DFT results

With r²SCAN, we obtain for Na3Ge3TaSi2O14 (P1) a shear modulus of elasticity of 47 GPa and a modulus of elasticity of 117 GPa.
Calculations on triclinic Nb8SnSr3O24 (#1) with r²SCAN yield a shear modulus of elasticity of 58 GPa and a modulus of elasticity of 147 GPa.
Calculations on Co4Ni5Al (Cmmm) with r²SCAN yield a shear modulus of elasticity of 105 GPa and a modulus of elasticity of 269 GPa.
Calculations on CaCo3Ti4O12 (Im-3) with r²SCAN+U yield a shear modulus of elasticity of 116 GPa and a modulus of elasticity of 297 GPa.